[r²SCAN ΔSCF on r²SCAN+rVV10 geometries] Ge(100)-(2×1):H,OH with one of each on every dimer and all OH along the same edge of the row, B atom (in BCl2; bonded to 2 Cl, and to O of the surface) of reacted BCl3 (split into BCl2HO (with OH from the slab, with no bond to the surface) and Cl (on Ge)), coverage 0.78 per nm² (remark: not checked against measurements; other products may be lower): initial-state term of ΔEB(B 1s) relative to B attached to 3 Cl in BCl3 gas = -1.62 eV